Relaxed structures from a DFT study of these cases:
- a layer of atomic N on the Mo/Si-terminated tetragonal MoSi2(110) surface; 5.6 N atoms/nm²
- subsurface interstitial N under the Mo/Si-terminated tetragonal MoSi2(110) surface
- inward diffusion of N at the Mo/Si-terminated tetragonal MoSi2(110) surface
- outward diffusion of N at the Mo/Si-terminated tetragonal MoSi2(110) surface
- the transition state for diffusion of N into the Mo/Si-terminated tetragonal MoSi2(110) surface

They can include metastable forms, forms that only their symmetry keeps from distorting, and reference structures, such as a clean host or a free molecule. Many lattices were held, and may come from another functional. Learned potentials proposed many of the starting structures, and made any amorphous part.

A slab (18 Mo, 3 N and 36 Si atoms), relaxed in rev-vdW-DF2 with the first 18 atoms held:
57
Lattice="7.8727 0 0 -3.9298 6.8142 0 0 0 24.9" pbc="T T F"
Si -0.647 1.121 5.5
Mo 1.969 1.136 5.5
Si 4.585 1.15 5.5
Mo -1.965 3.407 5.5
Si 0.651 3.421 5.5
Si 3.292 3.393 5.5
Si -3.283 5.693 5.5
Si -0.642 5.664 5.5
Mo 1.974 5.678 5.5
Mo 0 0 7.773
Si 2.616 0.014 7.773
Si -1.318 2.286 7.773
Si 1.322 2.257 7.773
Mo 3.938 2.271 7.773
Si -2.612 4.529 7.773
Mo 0.004 4.543 7.773
Si 2.62 4.557 7.773
Si 1.327 6.8 7.773
Si -0.647 1.122 10.041
Mo 1.969 1.136 10.048
Si 4.585 1.149 10.041
Mo -1.965 3.407 10.048
Si 0.651 3.421 10.041
Si 3.292 3.393 10.041
Si -3.283 5.692 10.041
Si -0.643 5.665 10.041
Mo 1.974 5.678 10.048
Mo 0 0 12.324
Si 2.616 0.01 12.311
Si 1.322 2.261 12.311
Mo 3.938 2.271 12.324
Si 6.554 2.281 12.311
Si -2.612 4.532 12.311
Mo 0.004 4.543 12.324
Si 2.62 4.553 12.311
Si 1.326 6.804 12.311
Si -0.649 1.127 14.597
Mo 1.969 1.135 14.596
Si 4.587 1.143 14.597
Si 0.652 3.414 14.597
Si 3.289 3.399 14.596
Mo 5.907 3.406 14.597
Si -0.645 5.67 14.597
Mo 1.973 5.678 14.597
Si 4.591 5.686 14.597
Mo 7.871 0 16.767
Mo 3.938 2.271 16.769
Mo 0.004 4.543 16.766
Si 5.397 0.027 16.854
Si 6.413 2.246 16.855
Si 1.463 2.299 16.853
Si 2.478 4.518 16.856
Si -2.47 4.57 16.852
Si -1.457 6.788 16.854
N 3.934 0.007 17.789
N 0.002 2.264 17.791
N 3.942 4.532 17.789

A slab (18 Mo, 3 N and 36 Si atoms), relaxed in rev-vdW-DF2 with the first 18 atoms held:
57
Lattice="7.8727 0 0 -3.9298 6.8142 0 0 0 24.9" pbc="T T F"
Si -0.647 1.121 5.5
Mo 1.969 1.136 5.5
Si 4.585 1.15 5.5
Mo -1.965 3.407 5.5
Si 0.651 3.421 5.5
Si 3.292 3.393 5.5
Si -3.283 5.693 5.5
Si -0.642 5.664 5.5
Mo 1.974 5.678 5.5
Mo 0 0 7.773
Si 2.616 0.014 7.773
Si -1.318 2.286 7.773
Si 1.322 2.257 7.773
Mo 3.938 2.271 7.773
Si -2.612 4.529 7.773
Mo 0.004 4.543 7.773
Si 2.62 4.557 7.773
Si 1.327 6.8 7.773
Mo 1.969 1.136 10.039
Si 4.587 1.147 10.049
Si 7.224 1.124 10.049
Mo -1.964 3.408 10.037
Si 0.653 3.418 10.048
Si 3.29 3.396 10.049
Si -3.282 5.69 10.049
Si -0.644 5.668 10.048
Mo 1.972 5.678 10.037
Si 2.615 0.015 12.32
Si 1.322 2.256 12.32
Mo 3.942 2.274 12.311
Si 6.557 2.28 12.322
Mo 0.004 4.542 12.311
Si 5.257 4.533 12.322
Si 2.623 4.552 12.322
Si 1.324 6.805 12.323
Mo 3.938 6.811 12.309
Si -0.65 1.127 14.612
Mo 1.97 1.135 14.568
Si 4.589 1.146 14.613
Mo -1.961 3.409 14.585
Si 0.652 3.419 14.578
Si 3.289 3.398 14.612
Si -3.28 5.687 14.612
Si -0.643 5.665 14.579
Mo 1.97 5.676 14.586
Mo 0.06 0.039 16.735
Mo 3.864 2.233 16.738
Mo 0 4.54 16.768
Si 2.479 4.469 16.849
Si -2.483 4.615 16.85
Si 1.174 6.727 16.847
Si 1.3 2.282 16.903
Si -1.185 2.358 16.852
Si -1.306 6.802 16.905
N 5.938 1.104 17.788
N 3.934 4.536 17.788
N 2.014 1.167 18.085

A slab (18 Mo, 3 N and 36 Si atoms), relaxed in rev-vdW-DF2 with the first 18 atoms held:
57
Lattice="7.8727 0 0 -3.9298 6.8142 0 0 0 24.9" pbc="T T F"
Si -0.647 1.121 5.5
Mo 1.969 1.136 5.5
Si 4.585 1.15 5.5
Mo -1.965 3.407 5.5
Si 0.651 3.421 5.5
Si 3.292 3.393 5.5
Si -3.283 5.693 5.5
Si -0.642 5.664 5.5
Mo 1.974 5.678 5.5
Mo 0 0 7.773
Si 2.616 0.014 7.773
Si -1.318 2.286 7.773
Si 1.322 2.257 7.773
Mo 3.938 2.271 7.773
Si -2.612 4.529 7.773
Mo 0.004 4.543 7.773
Si 2.62 4.557 7.773
Si 1.327 6.8 7.773
Si -0.648 1.125 10.044
Mo 1.968 1.135 10.037
Si 4.586 1.146 10.047
Si 0.654 3.419 10.047
Si 3.291 3.395 10.049
Mo 5.906 3.406 10.037
Si -0.644 5.666 10.049
Mo 1.977 5.679 10.037
Si 4.59 5.69 10.052
Mo -0.003 0.007 12.316
Si 2.614 0.015 12.318
Si -1.312 2.277 12.31
Si 1.32 2.261 12.324
Mo 3.933 2.266 12.311
Si -2.604 4.53 12.332
Mo 0.014 4.546 12.302
Si 2.62 4.557 12.316
Si 1.325 6.81 12.323
Mo -1.973 3.425 14.528
Mo 1.974 1.145 14.592
Si 4.625 1.169 14.642
Si 0.63 3.404 14.59
Si 3.304 3.396 14.573
Si -3.266 5.678 14.575
Si -0.642 5.687 14.576
Mo 1.972 5.676 14.583
Si 7.214 1.128 14.653
Mo 3.923 2.33 16.777
Mo 0.022 4.502 16.756
Si 2.464 4.456 16.77
Si -2.425 4.567 16.775
Mo -3.836 6.75 16.765
Si 2.623 0.027 16.888
Si 1.413 2.223 16.919
Si 1.095 6.721 16.88
Si 6.233 2.029 17.704
N 3.944 4.527 17.669
N -0.054 2.692 17.78
N 6.353 0.305 17.955

A slab (18 Mo, 3 N and 36 Si atoms), relaxed in rev-vdW-DF2 with the first 18 atoms held:
57
Lattice="7.8727 0 0 -3.9298 6.8142 0 0 0 24.9" pbc="T T F"
Si -0.647 1.121 5.5
Mo 1.969 1.136 5.5
Si 4.585 1.15 5.5
Mo -1.965 3.407 5.5
Si 0.651 3.421 5.5
Si 3.292 3.393 5.5
Si -3.283 5.693 5.5
Si -0.642 5.664 5.5
Mo 1.974 5.678 5.5
Mo 0 0 7.773
Si 2.616 0.014 7.773
Si -1.318 2.286 7.773
Si 1.322 2.257 7.773
Mo 3.938 2.271 7.773
Si -2.612 4.529 7.773
Mo 0.004 4.543 7.773
Si 2.62 4.557 7.773
Si 1.327 6.8 7.773
Mo 1.966 1.135 10.035
Mo -1.964 3.409 10.036
Si 0.652 3.42 10.048
Si 3.289 3.395 10.05
Si -3.281 5.69 10.044
Si -0.643 5.669 10.048
Mo 1.975 5.68 10.035
Si 4.587 1.147 10.052
Si 7.224 1.123 10.051
Si 2.618 0.007 12.328
Si 1.324 2.257 12.307
Mo 3.929 2.265 12.304
Si 6.546 2.284 12.33
Si 5.251 4.537 12.311
Mo 0.011 4.55 12.307
Si 2.627 4.554 12.328
Mo -3.926 6.806 12.309
Si 1.329 6.8 12.328
Mo 5.905 3.379 14.519
Si -0.642 1.142 14.558
Mo 1.968 1.133 14.573
Si 4.59 1.115 14.594
Si 0.654 3.426 14.563
Si 3.293 3.406 14.618
Si -0.691 5.632 14.62
Mo 1.986 5.673 14.602
Si 4.59 5.686 14.665
Mo 3.912 2.278 16.748
Si -1.171 2.442 16.743
Mo 0.017 4.541 16.749
Mo -0.063 0.125 16.812
Si 2.776 0.104 16.828
Si 1.336 2.344 16.8
Si 1.228 6.678 16.885
Si 2.548 4.514 16.962
N 5.981 1.172 17.683
N 4.058 4.049 17.807
Si -2.232 4.758 17.811
N -2.443 6.506 17.953

A slab (18 Mo, 3 N and 36 Si atoms), relaxed in rev-vdW-DF2 with the first 18 atoms held:
57
Lattice="7.8727 0 0 -3.9298 6.8142 0 0 0 24.9" pbc="T T F"
Si -0.647 1.121 5.5
Mo 1.969 1.136 5.5
Si 4.585 1.15 5.5
Mo -1.965 3.407 5.5
Si 0.651 3.421 5.5
Si 3.292 3.393 5.5
Si -3.283 5.693 5.5
Si -0.642 5.664 5.5
Mo 1.974 5.678 5.5
Mo 0 0 7.773
Si 2.616 0.014 7.773
Si -1.318 2.286 7.773
Si 1.322 2.257 7.773
Mo 3.938 2.271 7.773
Si -2.612 4.529 7.773
Mo 0.004 4.543 7.773
Si 2.62 4.557 7.773
Si 1.327 6.8 7.773
Mo 1.968 1.137 10.04
Si 4.588 1.15 10.043
Mo -1.964 3.407 10.042
Si 0.65 3.42 10.042
Si 3.291 3.398 10.045
Si -3.282 5.69 10.049
Si -0.645 5.666 10.047
Mo 1.973 5.68 10.038
Si -0.649 1.125 10.053
Si 2.616 0.01 12.314
Si -1.319 2.289 12.349
Si 1.318 2.264 12.3
Mo 3.939 2.274 12.306
Si -2.61 4.528 12.33
Mo 0.006 4.547 12.312
Si 2.623 4.556 12.319
Si 1.326 6.806 12.303
Mo 3.941 6.806 12.32
Mo 1.965 1.143 14.539
Si -0.632 1.117 14.617
Si 4.611 1.152 14.587
Mo -1.933 3.411 14.614
Si 0.64 3.403 14.609
Si 3.308 3.408 14.565
Si -3.272 5.676 14.633
Si -0.646 5.661 14.576
Mo 1.966 5.685 14.573
Si 2.851 0.16 16.701
Mo 3.874 2.29 16.697
Si 2.365 4.387 16.728
Mo -0.041 4.576 16.835
Mo 3.991 6.716 16.811
Si 6.49 2.064 16.938
Si 1.315 2.178 16.866
Si 1.351 6.77 16.936
Si 5.367 4.293 17.51
N -1.962 5.906 17.668
N 3.702 4.517 17.774
N -1.148 3.369 18.121

A slab (18 Mo, 3 N and 36 Si atoms), relaxed in rev-vdW-DF2 with the first 18 atoms held:
57
Lattice="7.8727 0 0 -3.9298 6.8142 0 0 0 24.9" pbc="T T F"
Si -0.647 1.121 5.5
Mo 1.969 1.136 5.5
Si 4.585 1.15 5.5
Mo -1.965 3.407 5.5
Si 0.651 3.421 5.5
Si 3.292 3.393 5.5
Si -3.283 5.693 5.5
Si -0.642 5.664 5.5
Mo 1.974 5.678 5.5
Mo 0 0 7.773
Si 2.616 0.014 7.773
Si -1.318 2.286 7.773
Si 1.322 2.257 7.773
Mo 3.938 2.271 7.773
Si -2.612 4.529 7.773
Mo 0.004 4.543 7.773
Si 2.62 4.557 7.773
Si 1.327 6.8 7.773
Si -0.648 1.124 10.047
Mo 1.964 1.136 10.038
Si 4.584 1.151 10.048
Mo -1.965 3.406 10.038
Si 0.651 3.423 10.048
Si -3.28 5.688 10.04
Si -0.643 5.668 10.05
Mo 1.976 5.683 10.038
Si 3.289 3.395 10.05
Si 2.617 0.012 12.33
Si -1.318 2.284 12.325
Si 1.326 2.266 12.307
Mo 3.926 2.272 12.311
Si -2.612 4.528 12.306
Mo 0.01 4.553 12.311
Si 2.622 4.554 12.33
Mo -3.923 6.801 12.312
Si 1.317 6.801 12.307
Si -0.624 1.082 14.531
Mo -1.937 3.359 14.518
Mo 1.986 1.162 14.597
Si 4.61 1.162 14.602
Si 0.628 3.406 14.602
Si 3.309 3.425 14.621
Si -3.263 5.657 14.626
Si -0.68 5.665 14.62
Mo 1.942 5.677 14.597
Si -1.21 2.098 16.722
Si 2.858 0.315 16.84
Mo 4.025 2.503 16.827
Si 2.238 4.496 16.839
Mo -0.241 4.583 16.826
Mo -3.854 6.681 16.776
Si 1.304 2.247 16.914
Si 1.344 6.809 16.914
N 3.726 4.602 17.657
N -1.907 5.89 17.653
N 5.998 3.244 17.816
Si 5.215 4.606 18.659

A slab (18 Mo, 3 N and 36 Si atoms), relaxed in rev-vdW-DF2 with the first 18 atoms held:
57
Lattice="7.8727 0 0 -3.9298 6.8142 0 0 0 24.9" pbc="T T F"
Si -0.647 1.121 5.5
Mo 1.969 1.136 5.5
Si 4.585 1.15 5.5
Mo -1.965 3.407 5.5
Si 0.651 3.421 5.5
Si 3.292 3.393 5.5
Si -3.283 5.693 5.5
Si -0.642 5.664 5.5
Mo 1.974 5.678 5.5
Mo 0 0 7.773
Si 2.616 0.014 7.773
Si -1.318 2.286 7.773
Si 1.322 2.257 7.773
Mo 3.938 2.271 7.773
Si -2.612 4.529 7.773
Mo 0.004 4.543 7.773
Si 2.62 4.557 7.773
Si 1.327 6.8 7.773
Mo 1.97 1.136 10.037
Si 4.59 1.147 10.048
Mo -1.965 3.406 10.036
Si 3.292 3.396 10.044
Si -0.645 5.667 10.044
Mo 1.974 5.68 10.036
Si -0.648 1.125 10.052
Si 0.651 3.417 10.051
Si -3.281 5.69 10.054
Si 2.62 0.005 12.318
Si 1.322 2.255 12.317
Mo 3.944 2.274 12.303
Si 6.557 2.279 12.343
Si -2.613 4.54 12.332
Mo 0.003 4.542 12.303
Si 2.628 4.555 12.307
Mo -3.926 6.813 12.321
Si 1.328 6.807 12.317
Mo 1.994 1.135 14.568
Si 4.612 1.128 14.592
Mo -1.96 3.402 14.568
Si 0.65 3.386 14.552
Si 3.284 3.413 14.563
Si -3.268 5.69 14.631
Si -0.674 5.695 14.625
Mo 1.962 5.663 14.557
Si 7.216 1.135 14.665
Mo 3.967 2.405 16.724
Mo -0.002 4.503 16.705
Si 1.369 2.279 16.772
N 6.008 3.175 16.789
Si 2.403 4.537 16.808
Mo 3.914 6.795 16.835
Si 5.293 0.023 16.851
Si 2.894 0.151 16.942
Si -2.335 4.778 17.581
N 3.87 4.376 17.685
Si -0.826 2.099 17.776
N -2.32 6.472 18.039

A slab (18 Mo, 3 N and 36 Si atoms), relaxed in rev-vdW-DF2 with the first 18 atoms held:
57
Lattice="7.8727 0 0 -3.9298 6.8142 0 0 0 24.9" pbc="T T F"
Si -0.647 1.121 5.5
Mo 1.969 1.136 5.5
Si 4.585 1.15 5.5
Mo -1.965 3.407 5.5
Si 0.651 3.421 5.5
Si 3.292 3.393 5.5
Si -3.283 5.693 5.5
Si -0.642 5.664 5.5
Mo 1.974 5.678 5.5
Mo 0 0 7.773
Si 2.616 0.014 7.773
Si -1.318 2.286 7.773
Si 1.322 2.257 7.773
Mo 3.938 2.271 7.773
Si -2.612 4.529 7.773
Mo 0.004 4.543 7.773
Si 2.62 4.557 7.773
Si 1.327 6.8 7.773
Mo 1.966 1.135 10.036
Si 7.223 1.124 10.05
Mo -1.964 3.407 10.037
Si 0.653 3.42 10.05
Si 3.288 3.394 10.049
Si -3.281 5.689 10.044
Si -0.642 5.67 10.048
Mo 1.975 5.681 10.034
Si 4.587 1.145 10.055
Si 2.623 0.006 12.325
Si 1.323 2.258 12.314
Mo 3.932 2.259 12.306
Si 6.545 2.287 12.329
Si 2.624 4.549 12.329
Si 5.255 4.535 12.302
Mo 0.019 4.551 12.302
Si 1.33 6.797 12.34
Mo 3.941 6.802 12.31
Mo 5.905 3.409 14.506
Si -0.659 1.147 14.567
Mo 1.957 1.146 14.571
Si 4.606 1.124 14.617
Si 0.634 3.408 14.574
Si 3.303 3.406 14.597
Si -3.262 5.692 14.603
Si -0.688 5.658 14.633
Mo 1.986 5.674 14.619
Si -1.302 2.365 16.74
Mo -0.003 4.532 16.741
Mo 7.768 0.043 16.796
Si 1.282 2.266 16.821
Mo 3.933 2.264 16.753
Si 2.889 0.073 16.855
Si 2.548 4.314 16.881
N 1.85 5.931 16.922
Si -2.238 4.771 17.747
N 4.029 4.159 17.763
Si 5.327 0.576 17.861
N -2.443 6.529 17.887

A slab (18 Mo, 3 N and 36 Si atoms), relaxed in rev-vdW-DF2 with the first 18 atoms held:
57
Lattice="7.8727 0 0 -3.9298 6.8142 0 0 0 24.9" pbc="T T F"
Si -0.647 1.121 5.5
Mo 1.969 1.136 5.5
Si 4.585 1.15 5.5
Mo -1.965 3.407 5.5
Si 0.651 3.421 5.5
Si 3.292 3.393 5.5
Si -3.283 5.693 5.5
Si -0.642 5.664 5.5
Mo 1.974 5.678 5.5
Mo 0 0 7.773
Si 2.616 0.014 7.773
Si -1.318 2.286 7.773
Si 1.322 2.257 7.773
Mo 3.938 2.271 7.773
Si -2.612 4.529 7.773
Mo 0.004 4.543 7.773
Si 2.62 4.557 7.773
Si 1.327 6.8 7.773
Mo 1.966 1.134 10.038
Si 4.585 1.148 10.049
Si 7.224 1.123 10.047
Mo -1.965 3.408 10.036
Si 3.287 3.397 10.049
Si -0.643 5.667 10.048
Mo 1.976 5.68 10.034
Si 4.591 5.687 10.043
Si 0.654 3.419 10.055
Si 2.618 0.001 12.323
Si -1.32 2.29 12.32
Si 1.326 2.256 12.323
Mo 3.931 2.276 12.304
Si 5.255 4.534 12.311
Mo 0.018 4.552 12.311
Si 2.621 4.551 12.341
Si 1.323 6.801 12.316
Mo 3.937 6.801 12.31
Si 4.584 1.135 14.546
Si -0.65 1.156 14.539
Mo -1.943 3.391 14.518
Mo 1.986 1.105 14.57
Si 0.661 3.401 14.597
Si 3.305 3.394 14.647
Mo 1.958 5.661 14.613
Si 4.596 5.661 14.61
Si -0.695 5.648 14.662
Mo 7.797 0.035 16.701
Si -1.294 2.31 16.743
Si 5.227 0.173 16.764
Si 1.317 2.244 16.791
Mo 3.934 2.268 16.786
Mo 0.052 4.497 16.815
Si 2.755 0.071 16.922
N 2.153 5.418 16.907
Si -2.261 4.626 17.855
N -2.508 6.347 17.968
Si 2.388 4.045 18.065
N 4.13 3.773 18.168

A slab (18 Mo, 3 N and 36 Si atoms), relaxed in rev-vdW-DF2 with the first 18 atoms held:
57
Lattice="7.8727 0 0 -3.9298 6.8142 0 0 0 24.9" pbc="T T F"
Si -0.647 1.121 5.5
Mo 1.969 1.136 5.5
Si 4.585 1.15 5.5
Mo -1.965 3.407 5.5
Si 0.651 3.421 5.5
Si 3.292 3.393 5.5
Si -3.283 5.693 5.5
Si -0.642 5.664 5.5
Mo 1.974 5.678 5.5
Mo 0 0 7.773
Si 2.616 0.014 7.773
Si -1.318 2.286 7.773
Si 1.322 2.257 7.773
Mo 3.938 2.271 7.773
Si -2.612 4.529 7.773
Mo 0.004 4.543 7.773
Si 2.62 4.557 7.773
Si 1.327 6.8 7.773
Si -0.646 1.123 10.049
Mo 1.963 1.133 10.04
Si 4.584 1.141 10.044
Mo -1.962 3.406 10.035
Si 3.284 3.395 10.044
Si -3.282 5.693 10.043
Mo 1.976 5.682 10.034
Si 0.653 3.424 10.059
Si -0.641 5.669 10.053
Si 2.616 0.005 12.336
Si 1.314 2.259 12.329
Mo 3.924 2.26 12.285
Si 6.554 2.285 12.321
Si 5.255 4.522 12.279
Mo 0.02 4.556 12.32
Si 2.627 4.563 12.332
Si 1.327 6.811 12.327
Mo 3.946 6.807 12.327
Si 3.284 3.316 14.542
Mo 5.907 3.394 14.481
Mo 1.922 1.099 14.609
Si 4.577 1.142 14.607
Si -0.664 1.2 14.572
Si 0.652 3.459 14.628
Si -3.179 5.619 14.552
Mo 1.93 5.743 14.582
Si -0.662 5.661 14.711
N 3.57 5.437 15.918
Mo 3.909 2.328 16.775
Si 1.347 2.388 16.812
Si -1.387 2.454 16.769
Mo 0.063 4.571 16.846
Si 2.753 0.128 16.954
Si 5.17 0.078 16.956
Mo 7.71 0.277 16.961
Si 2.67 4.554 17.234
Si -2.206 4.723 18.044
N -2.506 6.461 18.019
N 4.123 3.897 18.059

A slab (18 Mo, 3 N and 36 Si atoms), relaxed in rev-vdW-DF2 with the first 18 atoms held:
57
Lattice="7.8727 0 0 -3.9298 6.8142 0 0 0 24.9" pbc="T T F"
Si -0.647 1.121 5.5
Mo 1.969 1.136 5.5
Si 4.585 1.15 5.5
Mo -1.965 3.407 5.5
Si 0.651 3.421 5.5
Si 3.292 3.393 5.5
Si -3.283 5.693 5.5
Si -0.642 5.664 5.5
Mo 1.974 5.678 5.5
Mo 0 0 7.773
Si 2.616 0.014 7.773
Si -1.318 2.286 7.773
Si 1.322 2.257 7.773
Mo 3.938 2.271 7.773
Si -2.612 4.529 7.773
Mo 0.004 4.543 7.773
Si 2.62 4.557 7.773
Si 1.327 6.8 7.773
Mo 1.966 1.137 10.043
Si -0.663 1.151 10.012
Mo -1.963 3.406 10.048
Si -3.268 5.666 10.019
Mo 1.972 5.681 10.044
Si 4.584 1.148 10.061
Si 0.653 3.421 10.059
Si 3.289 3.393 10.057
Si -0.641 5.667 10.055
Mo -3.921 6.799 12.165
Si 5.242 0.004 12.336
Si 1.313 2.279 12.332
Mo 3.909 2.253 12.346
Si 2.631 4.528 12.333
Si 5.254 4.538 12.342
Mo 0.033 4.561 12.346
Si -1.294 6.804 12.328
Si 6.556 2.27 12.358
N -3.867 6.709 14.16
Mo 1.94 1.12 14.635
Si 4.582 1.124 14.634
Si 0.65 3.427 14.623
Si 3.282 3.398 14.642
Mo 5.909 3.383 14.584
Si -0.653 5.667 14.654
Mo 2.013 5.699 14.656
Si 7.148 1.252 15.017
Si -3.141 5.518 15.265
Mo 3.884 2.319 16.812
Mo -0.004 4.565 16.8
Si 1.263 2.35 16.9
Si 5.231 0.037 17.016
Si 2.818 0.111 17.085
Si 6.449 2.429 17.073
Si 2.499 4.549 17.068
Mo 7.783 0.116 17.178
N 4.002 4.081 17.907
Si -2.267 4.782 17.914
N -2.392 6.518 18.264

A slab (18 Mo, 3 N and 36 Si atoms), relaxed in rev-vdW-DF2 with the first 18 atoms held:
57
Lattice="7.8727 0 0 -3.9298 6.8142 0 0 0 24.9" pbc="T T F"
Si -0.647 1.121 5.5
Mo 1.969 1.136 5.5
Si 4.585 1.15 5.5
Mo -1.965 3.407 5.5
Si 0.651 3.421 5.5
Si 3.292 3.393 5.5
Si -3.283 5.693 5.5
Si -0.642 5.664 5.5
Mo 1.974 5.678 5.5
Mo 0 0 7.773
Si 2.616 0.014 7.773
Si -1.318 2.286 7.773
Si 1.322 2.257 7.773
Mo 3.938 2.271 7.773
Si -2.612 4.529 7.773
Mo 0.004 4.543 7.773
Si 2.62 4.557 7.773
Si 1.327 6.8 7.773
Mo 1.956 1.137 10.027
Si 7.226 1.12 10.046
Si 4.57 1.158 10.013
Si 3.294 3.395 10.044
Si -0.635 5.668 10.049
Mo 1.974 5.673 10.046
Mo -1.948 3.412 10.06
Si 0.662 3.424 10.064
Si 4.588 5.681 10.051
Si 5.261 0.061 12.2
Si 2.52 0.031 12.27
Si -1.283 2.278 12.344
Mo 3.932 2.251 12.274
Si 2.681 4.511 12.336
Mo 3.913 6.78 12.314
Si 1.33 2.25 12.352
Si -2.597 4.509 12.357
Mo 0.051 4.539 12.353
N 0.619 6.206 13.78
Mo -1.894 3.32 14.526
Mo 1.95 1.078 14.585
Si 4.577 1.135 14.578
Si 7.233 1.053 14.623
Si 0.663 3.301 14.649
Si 3.351 3.29 14.654
Mo 2.202 5.471 14.743
Si -3.229 5.618 14.664
Si -0.81 5.596 14.805
Si -1.269 2.207 16.843
Mo 3.998 2.157 16.788
Mo 0.064 4.44 16.797
Mo -3.906 6.781 16.844
Si 1.357 2.208 16.857
Si 2.592 4.411 17.046
Si 1.419 6.697 16.967
Si -1.027 6.802 17.052
N 4.109 3.907 17.839
Si -2.19 4.634 17.84
N -2.404 6.379 18.089

A slab (18 Mo, 3 N and 36 Si atoms), relaxed in rev-vdW-DF2 with the first 18 atoms held:
57
Lattice="7.8727 0 0 -3.9298 6.8142 0 0 0 24.9" pbc="T T F"
Si -0.647 1.121 5.5
Mo 1.969 1.136 5.5
Si 4.585 1.15 5.5
Mo -1.965 3.407 5.5
Si 0.651 3.421 5.5
Si 3.292 3.393 5.5
Si -3.283 5.693 5.5
Si -0.642 5.664 5.5
Mo 1.974 5.678 5.5
Mo 0 0 7.773
Si 2.616 0.014 7.773
Si -1.318 2.286 7.773
Si 1.322 2.257 7.773
Mo 3.938 2.271 7.773
Si -2.612 4.529 7.773
Mo 0.004 4.543 7.773
Si 2.62 4.557 7.773
Si 1.327 6.8 7.773
Si -0.646 1.126 10.037
Mo 1.956 1.144 10.04
Si 4.573 1.155 10.024
Si 0.653 3.426 10.04
Si 3.287 3.394 10.041
Mo 1.975 5.672 10.037
Si 4.593 5.684 10.047
Mo -1.956 3.407 10.062
Si -0.642 5.666 10.056
Si 5.336 0.032 12.223
Si 2.626 0.022 12.295
Si 1.301 2.248 12.341
Si -1.309 2.299 12.343
Mo 3.91 2.258 12.306
Si 2.604 4.537 12.325
Si 5.255 4.52 12.345
Mo -3.915 6.787 12.316
Mo -0.01 4.602 12.403
N -0.296 6.135 14.017
Mo 5.837 3.283 14.535
Mo 1.912 1.074 14.585
Si 4.545 1.065 14.565
Si 7.161 1.078 14.626
Si 3.227 3.329 14.643
Mo 1.835 5.595 14.588
Si 4.391 5.625 14.61
Si 0.554 3.333 14.687
Si -1.238 5.459 15.297
Mo 3.869 2.168 16.743
Mo 3.825 6.747 16.816
Si 1.254 2.166 16.858
Si 6.461 2.171 16.878
Mo -0.024 4.359 16.952
Si 2.501 4.431 17.036
Si 1.303 6.689 16.962
Si 2.807 0.053 17.285
N 4.01 3.909 17.819
Si -2.289 4.618 18.027
N -2.567 6.357 18.152

A slab (18 Mo, 3 N and 36 Si atoms), relaxed in rev-vdW-DF2 with the first 18 atoms held:
57
Lattice="7.8727 0 0 -3.9298 6.8142 0 0 0 24.9" pbc="T T F"
Si -0.647 1.121 5.5
Mo 1.969 1.136 5.5
Si 4.585 1.15 5.5
Mo -1.965 3.407 5.5
Si 0.651 3.421 5.5
Si 3.292 3.393 5.5
Si -3.283 5.693 5.5
Si -0.642 5.664 5.5
Mo 1.974 5.678 5.5
Mo 0 0 7.773
Si 2.616 0.014 7.773
Si -1.318 2.286 7.773
Si 1.322 2.257 7.773
Mo 3.938 2.271 7.773
Si -2.612 4.529 7.773
Mo 0.004 4.543 7.773
Si 2.62 4.557 7.773
Si 1.327 6.8 7.773
Mo 1.969 1.128 10.031
Si 0.652 3.395 10.016
Si 3.287 3.395 10.042
Si -3.285 5.711 10.035
Mo 1.979 5.679 10.037
Si 4.584 1.149 10.051
Si 7.221 1.122 10.055
Mo -1.974 3.422 10.052
Si -0.64 5.673 10.065
Mo 0.137 4.473 12.234
Si 5.078 4.552 12.248
Mo 7.822 0.019 12.329
Si 1.318 2.254 12.343
Mo 3.936 2.29 12.315
Si 6.53 2.255 12.305
Si 1.284 6.804 12.337
Si 2.559 0.067 12.376
Si 2.608 4.569 12.372
N -1.418 5.134 13.291
Mo -1.943 3.432 14.512
Si -0.683 1.198 14.628
Mo 1.927 1.213 14.639
Si 4.574 1.186 14.606
Si 0.662 3.462 14.649
Si 3.282 3.459 14.615
Mo 1.913 5.726 14.609
Si 4.455 5.798 14.828
Si -0.762 5.838 14.871
Si -1.39 2.411 16.842
Mo 3.911 2.402 16.761
Mo -0.031 4.599 16.794
Si 5.235 0.073 16.95
Mo 7.764 0.161 16.905
Si 1.251 2.391 16.874
Si 2.479 4.608 16.983
Si 2.808 0.236 17.086
N 4.006 4.166 17.794
Si -2.266 4.834 17.856
N -2.475 6.571 18.102

A slab (18 Mo, 3 N and 36 Si atoms), relaxed in rev-vdW-DF2 with the first 18 atoms held:
57
Lattice="7.8727 0 0 -3.9298 6.8142 0 0 0 24.9" pbc="T T F"
Si -0.647 1.121 5.5
Mo 1.969 1.136 5.5
Si 4.585 1.15 5.5
Mo -1.965 3.407 5.5
Si 0.651 3.421 5.5
Si 3.292 3.393 5.5
Si -3.283 5.693 5.5
Si -0.642 5.664 5.5
Mo 1.974 5.678 5.5
Mo 0 0 7.773
Si 2.616 0.014 7.773
Si -1.318 2.286 7.773
Si 1.322 2.257 7.773
Mo 3.938 2.271 7.773
Si -2.612 4.529 7.773
Mo 0.004 4.543 7.773
Si 2.62 4.557 7.773
Si 1.327 6.8 7.773
Si 4.587 1.15 10.042
Si 7.225 1.117 10.039
Mo -1.954 3.397 10.038
Si 0.653 3.416 10.035
Si 3.3 3.388 10.028
Si -0.646 5.672 10.046
Mo 1.976 5.686 10.041
Mo 1.957 1.135 10.06
Si 4.588 5.694 10.054
Si 2.558 4.52 12.248
Si 2.609 0.031 12.346
Si 5.273 0.004 12.321
Si -1.293 2.286 12.318
Mo 3.948 2.283 12.307
Si 5.243 4.527 12.289
Mo -0.002 4.572 12.299
Si 1.314 2.25 12.354
Mo 3.969 6.759 12.417
N 4.285 5.226 14.111
Mo -1.952 3.425 14.474
Si -0.458 5.776 14.524
Mo 2.016 1.233 14.616
Si 4.635 1.217 14.63
Si 0.653 3.489 14.618
Si 3.309 3.47 14.576
Mo 2.134 5.746 14.595
Si -0.589 1.219 14.689
Si -2.622 5.802 15.455
Mo -0.029 4.741 16.725
Si -1.352 2.525 16.843
Mo 3.951 2.469 16.764
Si 5.287 0.165 16.919
Si 1.312 2.506 16.868
Mo -0.031 0.292 17.004
Si 2.542 4.718 17.022
Si 2.872 0.349 17.296
N 4.031 4.171 17.884
Si -2.281 4.978 17.887
N -2.443 6.702 18.325
